Within LDA, BrCa4ClH6 (space group C2/m, monoclinic) (remark: doubtful: it includes the strain energy of another functional's geometry) is found to have an energy of mixing from Ca2H3Br and Ca2H3Cl in the P-3m1 structure of 3.065 meV/atom.